Computed values

With r2SCAN on HSE06 geometries, we obtain for the Zn-H pair (Zn_Si–H_i) in Si (defect charge 0, electron spin 1/2, point symmetry ~C1) (remark: probably depends on the cell's size) a summed spin population Σρ(H) of 0.01 electrons, a summed spin population Σρ(Si) of 0.90 electrons and a summed spin population Σρ(Zn) of 0.09 electrons.

With optB88-vdW//rev-vdW-DF2, we obtain for atomic O adsorbed on Mo/N-terminated β-Mo2N(001) (remark: the same calculation in rev-vdW-DF2 missed its lab check) a formation energy with H2O(g) and H2(g) as reference states of -1.00 eV.

Calculations on an adsorbed Al 6-mer on O-modified Ru(0001) (2×2 adlayer, θ = 1/4, hcp threefold sites) (most stable structure located, not reacted with the substrate) with r2SCAN+rVV10 (remark: this method missed its lab check; a larger cell may hold a lower, longer shape; rests on an intact structure that is metastable against reacting with the surface; the slab's magnetism may be an artefact) yield an energy released per atom when isolated adatoms aggregate into the cluster (positive if exothermic) of 0.17 eV, a dissociation energy for loss of one atom as an isolated adatom of 0.26 eV, an E_f/atom, referenced to the bulk metal of -0.54 eV, a binding energy per atom relative to free atoms (positive = bound) of 4.28 eV, a dissociation energy into adsorbed 4-atom and 2-atom clusters of 0.47 eV and a dissociation energy into adsorbed 3-atom and 3-atom clusters of 0.44 eV.

Calculations on a surface Ru atom (bonded to 6 Al and 4 Ru, and to Al of the adsorbate; level with the adsorbate-free surface's top heavy atom) beside intact adsorbed AlHMe2 on bare RuAl(110) surface (coverage 1.00 × 10¹⁴ cm⁻²) with r2SCAN ΔSCF on r2SCAN+rVV10 geometries (remark: its lab check passed, but had no case like this; partly dissociated, with a bond stretched by over 18%; its calibration, in a metal, may not carry over; at best metastable, as a reacted form is lower) yield an EB(Ru 3d5/2) (EF = 0, calibrated to one experimental line) of 278.54 eV.

With PBE0-D3(BJ)//ωB97X-D3(BJ), we obtain for the removal of one chlorine atom from an isolated SiCl(OH) molecule to leave Si(OH) (remark: not checked against measurements) a dissociation energy at 0 K of 4.59 eV.

With r2SCAN+rVV10, we obtain for a vacancy of As in free-standing monolayer arsenene (buckled honeycomb) (remark: depends on the cell's size; such values missed their lab check) an ε(+1/0) − Ev of 0.07 eV, an Ec − ε(+1/0) of 1.85 eV and a vacuum-aligned ε(+1/0) of -5.60 eV.

With ωB97M-V without VV10//ωB97X-D3(BJ), we obtain for gaseous BH2(NMe2) (name: (dimethylamino)borane) a μ_tot of 1.96 D.

With detailed balance with unit sticking on rev-vdW-DF2, we obtain for SiH3OCH(CH3)2 on Si-terminated C54-TiSi2(111) (remark: this method missed its lab check on binding energies) a log₁₀ of the desorption rate coefficient in s⁻¹ at 200 °C of 10.5, a log₁₀ of the desorption rate coefficient in s⁻¹ at 300 °C of 11.7 and a log₁₀ of the desorption rate coefficient in s⁻¹ at 400 °C of 12.5.

Calculations on cyclo[CH(SiCl)CHCHCHCH]* ⟶ (Cp)* + SiCl* on NiSi2(111) with Si termination with rev-vdW-DF2 (remark: this method missed its lab check) yield an energy barrier for the surface reaction from the adsorbed initial state of 0.72 eV.

With ωB97X-D3(BJ), we obtain for the gas-phase reaction Al(CH3CH(CH3)O)(CH3)2 + Si(NH2)4 → Al(NHSi(NH2)3)(CH3)2 + CH3CH(CH3)OH (second reactant: a molecular model of an amino group; surface modeled: silicon nitride) (remark: the new group bends back onto the metal, which a surface may not allow) a r_Al–N (new bond in product 1) of 1.86 Å, a Mayer's bond order for the new aluminum-nitrogen bond in the first-listed product of 0.82 and a charge on Al in the first product from Hirshfeld population analysis of 0.47 e.

Calculations on an interstitial P atom (P_i) in Au in Fm-3m, no. 225 with RPBE (remark: not checked against measurements; may not be converged with the cell's size) yield a site energy of P relative to its most favourable site, E_f − E_f,min of 0.60 eV.

Calculations on the aqueous Si(OH)3-OSiH3 + OH⁻ reaction (Si–O cleavage, SiO2 cluster model) (no further explicit waters, etchant at 1 mol/L, associative path) with ωB97M-V/C-PCM//B3LYP-D4 (remark: this method missed its lab check; with so few waters the separated reactants lie too high, so the etchant seems too reactive) yield a complexation free energy at 25 °C (reactant complex minus separated reactants) of -71.6 kJ mol⁻¹, a G(TS1) − G(separated reactants) for Si–O formation at 25 °C of -22.9 kJ mol⁻¹, a ΔGIM relative to the sum of the isolated reactants (adduct intermediate, T = 25 °C) of -69.6 kJ mol⁻¹, a Gibbs energy of the Si–O cleavage transition state (TS2) at 25 °C measured from the reactants at infinite separation of -49.5 kJ mol⁻¹ and a Gibbs energy ΔG of the post-reactive complex relative to the reactants at infinite separation (25 °C) of -74.6 kJ mol⁻¹.

With B2GP-PLYP-D3(BJ)//ωB97X-D3(BJ), we obtain for the gas-phase dissociation HfI(NMe2)2 → HfI(NMe2) + NMe2 (remark: not checked against measurements) a dissociation energy at 0 K of 4.01 eV.

Calculations on one H2O molecule in amorphous phase of TiO2 (at one supercell's bottleneck, ringed by 5 Ti and 5 O atoms and centred 1.6 Å from the nearest atom of the empty host, with a closest H–O contact of 1.48 Å) with transition-state theory on r2SCAN+rVV10 (remark: not checked against measurements; a learned potential made the glass; bonds of the glass change; may hold only below about 10^1 Pa; for the intact gas, which may also react with the glass; a lower path may be missing; uncertain by an order of magnitude or more; a real film may be far more permeable) yield a log10 of that cell's dilute-gas permeability in mol/(m s Pa) at 25 °C of -43.4.

With r2SCAN+rVV10 with PBEsol's Born charges and ε∞, we obtain for Al-doped rutile TiO2 with 2 Al replacing Ti and 1 O vacancy per 8 formula units (lowest arrangement found, (110) film strained 50% of the way to the lattice of SnO2, space group P1, the ideal rutile cell's axes a ≤ b, single domain at 0 K and fixed strain) (remark: this method missed its lab check; functionals disagree on whether it's polar; the field probably drives it into or near another form; the cell is polar, so this may be a frozen ferroelectric's response; undoped rutile TiO2 comes out much too soft) a through-thickness large-signal dielectric constant κ for a ±1 MV/cm field swing of 118, a polarisation response to a 1 MV/cm field normal to the film, in the less polarisable sense of 3.63 μC cm⁻² and a dielectric energy storage density under 1 MV/cm perpendicular to the film for the stiffer field sign of 1.72 J/cm³.

Calculations on a vacancy of oxygen at the 180-degree domain wall on (010) in polar orthorhombic (Pca21) HfO2 (with the tetragonal pattern kept and the polar layers in register, at -1% biaxial strain across the polar axis, charge +2, defect at (0.25, 0.25, 0.25) of the non-polar parent's cell, 4-fold O site, one defect per 53 Å² of wall, wall moving with oxygen staying in its cation tetrahedron) with r2SCAN on r2SCAN+rVV10 geometries (remark: not checked against measurements) yield a DW migration barrier, defect-free, same wall area of 0.235 eV.

With harmonic transition-state theory on optB88-vdW//rev-vdW-DF2, we obtain for the decomposition of surface-bound AlBr3 to surface-bound AlBr2 and bromine adatom on W(110) (remark: the same calculation in rev-vdW-DF2 missed its lab check on barriers) a log10 of the reactive sticking coefficient at 300 °C of 0.0.

With HSE06 on r2SCAN geometries, we obtain for LiTaO3 in R3c, no. 161 (LiNbO3-type phase, biaxial tension in (10-10), εxx = εyy, σzz = 0, z normal to the plane) (remark: past the first instability in r2SCAN; on a coarse k-mesh that may miss the band edges) an energy gap Eg at the strain of maximum r2SCAN stress of 5.16 eV.

With PBE0-D3(BJ) on r2SCAN+rVV10 geometries, we obtain for one Kr atom in compacted amorphous SiO2 (remark: not checked against measurements; the glass is a bond-switching model) an insertion energy at the most favorable site (from the gas phase, negative when bound, median across 5 cells) of 0.29 eV.

With r²SCAN, we obtain for an O atom (neighbours Ga at 1.82 Å (which has 3 O), Zn at 1.97 Å (4 O), In at 2.26 Å (6 O); 1.74 Å from the defect) at an O vacancy (charge 0; the missing O was bonded to 1 In, 1 Ga and 1 Zn; nearest metals Ga at 1.4 Å, Zn at 2.0 Å, In at 2.0 Å, In at 3.3 Å and Zn at 3.4 Å) in amorphous mixed oxide of indium, gallium and zinc in the atomic proportions 2:3:1 (remark: not checked against measurements; a learned potential made the glass; with the core hole its sign may differ) an initial-state ΔBE(O 1s) vs. the O mean in the defect-free film of -0.40 eV and an O 1s BE shift (initial state only, same atom, defective minus pristine) of 0.71 eV.

Calculations on a Zn atom (bonded to 3 O; to 4 O without the defect; 2.35 Å from the defect) at an O vacancy holding one H (charge +1; as H on metal; the missing O was bonded to 2 In, 1 Ga and 1 Zn; nearest metals Ga at 1.8 Å, In at 2.2 Å, In at 2.3 Å, Zn at 2.4 Å and In at 3.6 Å) in amorphous InGaZnO4 (cooled at 270 K/ps) with r²SCAN (remark: such values missed their lab check; a learned potential made the glass) yield a ⁶⁷Zn quadrupolar coupling constant C_Q of 47.0 MHz and a η (EFG) of 0.16.

Calculations on an In atom (bonded to 6 O at 2.07 to 2.22 Å) in a-In-Ga-O (cation ratio In:Ga = 1:1) (melt-quench model no. 3, without defects) with HSE06 on r2SCAN geometries (remark: such values missed their lab check, which had only other elements; a learned potential made the glass) yield a C_Q(¹¹⁵In) of 168 MHz.

Calculations on gaseous Sn(SH)3⁺ (singlet, cation of: tris(sulfanyl)tin) with ωB97X-D3(BJ) yield an E_ZPE of 0.794 eV, a min. harmonic vib. freq. of 94 1/cm and a largest harmonic wavenumber of 2725 1/cm.

Calculations on interstitial Fe in 3C-SiC in F-43m (neutral, 2 unpaired electrons) with PBEsol (partly with r2SCAN force constants) + T-matrix (remark: not checked against measurements; leaves out scattering by the defect's spin or reorientation; from a small supercell, whose images affect the defect strongly; the force constants are rough) yield a frequency of resonant phonon scattering of 5.3 THz.

With r2SCAN+rVV10//rev-vdW-DF2, we obtain for *Si3H8 + *Cl → *SiH3SiH2SiH2 + *HCl on the mixed Co/Si-terminated CoSi(100) surface (remark: the same calculation in rev-vdW-DF2 missed its lab check; an adsorbate has partly split; the slab's lower magnetic state isn't used) an E_act vs. separately adsorbed reactants of 1.35 eV.

Calculations on fcc-Al(111)/O/fcc-Al(111) with an interfacial O areal density of 8 nm⁻² (sequence from the lowest layer up, close-packed rows parallel, top and bottom leads aligned) with LAK + Landauer transport (remark: the same calculation in r2SCAN missed its lab check on sharp joins of pure metals; an idealized interface) yield an area-normalized resistance of 0.883 fΩ m², a mean probability of electron backscattering at the interface of 54.8 % and a conductance per area from the Landauer formula of 0.6206 ×10¹⁵ S/m².

Calculations on an I atom (bonded to Al of the surface; one of 2 alike) of reacted SiH2I2 (split into SiH (on O), H (on Al) and 2 × I (on Al)) on bare (0001) surface of α-Al2O3 (coverage 0.73 × 10¹⁴ cm⁻²) with PBEsol ΔSCF on r2SCAN+rVV10 geometries (remark: not checked against measurements; other products may be lower) yield an I 3d5/2 core-level shift with respect to Si-bound I in gaseous SiH2I2 of -2.90 eV.

With ωB97M(2)//PBE0-D3(BJ), we obtain for the gas-phase reaction Ir(C5Me5)(C2H4)2 + H2 → IrH(C2H4)2 + C5Me5H (remark: not checked against measurements) a reaction enthalpy at 298 K of 245.1 kJ mol⁻¹.

Calculations on wurtzite AlN with Nd on 4.17% of the cation sites (stress-free, one quasi-random Al46Nd2N48 cell) with PBEsol yield a stiffened longitudinal acoustic velocity along c of 10.07 km s⁻¹.

Calculations on the second transition state in the aqueous cleavage of the Ti-N bond of Ti(OOH)(OH)2-NHTi(OH)3 (a cluster model of titanium nitride in peroxide) by F⁻ (3 further explicit waters, etchant at 1 mol/L, a path on which the metal first binds the new group; at this point: Ti-N breaks) with ωB97M-V/SMD//B3LYP-D4 yield a bond order (Wiberg) of the Ti–N linkage to the departing fragment of 0.07, a q_IAO(central Ti) of 1.41 e and an IAO atomic charge on the departing N atom of -0.90 e.

With r²SCAN, we obtain for an O atom (bonded to 2 In, 1 Ga and 1 Zn; to 1 In, 1 Ga and 1 Zn without the defect; 3.07 Å from the defect) at an O vacancy (charge +2; the missing O was bonded to 2 In and 1 Ga; nearest metals In at 2.2 Å, In at 2.5 Å, Ga at 3.0 Å, Ga at 3.1 Å and In at 3.3 Å) in amorphous In-Ga-Zn oxide (In:Ga:Zn = 3:1:2) (remark: such values missed their lab check; a learned potential made the glass; includes a lasting rearrangement of the glass; the sign means little, as η is near 1) a ¹⁷O quadrupolar coupling constant C_Q of -1.94 MHz and a η (EFG) of 0.95.

With r²SCAN, we obtain for an O atom (bonded to 1 Ga and 3 Zn; 3.69 Å from the defect) at interstitial H (charge +1; as a hydroxyl; nearest metals Zn at 2.5 Å, Zn at 2.5 Å, Zn at 2.5 Å, Zn at 2.9 Å and Ga at 2.9 Å) in a-Ga-Zn-O (cation ratio Ga:Zn = 1:2) (remark: not checked against measurements; a learned potential made the glass; without the cell's charged background, about 0.2 eV higher per unit of positive charge; with the core hole its sign may differ) an initial-state ΔBE(O 1s) vs. the O mean in the defect-free film of 1.10 eV and an O 1s BE shift (initial state only, same atom, defective minus pristine) of 0.06 eV.